r2SCAN gives Zr3CoCu2 (Cmmm) a rigidity modulus of 46.3 GPa, a Young's modulus of elasticity of 124 GPa, a Poisson ratio of 0.33, a density ρ of 7.44 g/cm^3, a modulus of hydrostatic compression of 125 GPa and an A_U of 0.25.
r2SCAN gives PdTiF6 (No. 148) a rigidity modulus of 22.0 GPa, a Young's modulus of elasticity of 48.8 GPa, a Poisson ratio of 0.11, a density ρ of 4.12 g/cm^3, a modulus of hydrostatic compression of 18.0 GPa and an A_U of 5.4.
r2SCAN predicts that Y4AgS2 (No. 63) has a rigidity modulus of 40.0 GPa, a Young's modulus of elasticity of 102 GPa, a Poisson ratio of 0.28, a density ρ of 5.12 g/cm^3, a modulus of hydrostatic compression of 76.4 GPa and an A_U of 0.47.
r2SCAN+rVV10 predicts that rocksalt SnTe has a rigidity modulus of 31.7 GPa, a Young's modulus of elasticity of 77.6 GPa, a Poisson ratio of 0.22, a density ρ of 6.45 g/cm^3, a modulus of hydrostatic compression of 46.8 GPa and an A_U of 2.4. Measurements on it find a shear modulus of 19.7 GPa (ultrasonic pulse echo), a Young's modulus of 51.2 GPa (ultrasonic pulse echo), a Poisson's ratio of 0.3 (ultrasonic pulse echo), a density of 6.45 g/cm³ (298 K) and a bulk modulus of 43.5 GPa (cubic, 300 K).
r2SCAN gives Y2In5Ge (No. 47) a rigidity modulus of 23.0 GPa, a Young's modulus of elasticity of 61.4 GPa, a Poisson ratio of 0.34, a density ρ of 7.18 g/cm^3, a modulus of hydrostatic compression of 62.5 GPa and an A_U of 0.28.
r2SCAN gives Nb4Ir3Pt (No. 10) a rigidity modulus of 111 GPa, a Young's modulus of elasticity of 292 GPa, a Poisson ratio of 0.32, a density ρ of 14.9 g/cm^3, a modulus of hydrostatic compression of 265 GPa and an A_U of 1.1.
r2SCAN gives CuFeRh4Se8 (No. 216) a rigidity modulus of 38.0 GPa, a Young's modulus of elasticity of 101 GPa, a Poisson ratio of 0.32, a density ρ of 6.96 g/cm^3, a modulus of hydrostatic compression of 95.5 GPa and an A_U of 0.00.
r2SCAN gives Sr3Pt7Au2 (No. 166) a rigidity modulus of 52.4 GPa, a Young's modulus of elasticity of 140 GPa, a Poisson ratio of 0.33, a density ρ of 14.2 g/cm^3, a modulus of hydrostatic compression of 138 GPa and an A_U of 0.26.
r2SCAN predicts that SrAl2O4 (No. 173) has a rigidity modulus of 46.4 GPa, a Young's modulus of elasticity of 118 GPa, a Poisson ratio of 0.28, a density ρ of 3.55 g/cm^3, a modulus of hydrostatic compression of 87.0 GPa and an A_U of 0.09.
r2SCAN gives ScNb2C2 (C2/c) a rigidity modulus of 104 GPa, a Young's modulus of elasticity of 263 GPa, a Poisson ratio of 0.27, a density ρ of 6.13 g/cm^3, a modulus of hydrostatic compression of 187 GPa and an A_U of 0.67.
r2SCAN+rVV10 predicts that K2AgPS4 (No. 2) has a rigidity modulus of 10.0 GPa, a Young's modulus of elasticity of 26.4 GPa, a Poisson ratio of 0.31, a density ρ of 2.88 g/cm^3, a modulus of hydrostatic compression of 22.9 GPa and an A_U of 1.9.
r2SCAN predicts that Y3AgZn2 (No. 123) has a rigidity modulus of 33.9 GPa, a Young's modulus of elasticity of 87.1 GPa, a Poisson ratio of 0.28, a density ρ of 6.08 g/cm^3, a modulus of hydrostatic compression of 66.9 GPa and an A_U of 0.38.
r2SCAN+rVV10 predicts that C16H18S2 (No. 2) has a rigidity modulus of 5.8 GPa, a Young's modulus of elasticity of 15.0 GPa, a Poisson ratio of 0.29, a density ρ of 1.37 g/cm^3, a modulus of hydrostatic compression of 10.9 GPa and an A_U of 2.5.
r2SCAN predicts that LaCoIn5 (No. 123) has a rigidity modulus of 37.3 GPa, a Young's modulus of elasticity of 93.8 GPa, a Poisson ratio of 0.26, a density ρ of 7.78 g/cm^3, a modulus of hydrostatic compression of 64.0 GPa and an A_U of 0.12.
r2SCAN+U predicts that MgNi2F6 (No. 162) has a rigidity modulus of 50.5 GPa, a Young's modulus of elasticity of 131 GPa, a Poisson ratio of 0.30, a density ρ of 4.35 g/cm^3, a modulus of hydrostatic compression of 107 GPa and an A_U of 0.49.
r2SCAN gives Ni9InSb2 (No. 123) a rigidity modulus of 84.9 GPa, a Young's modulus of elasticity of 221 GPa, a Poisson ratio of 0.30, a density ρ of 9.77 g/cm^3, a modulus of hydrostatic compression of 184 GPa and an A_U of 0.14.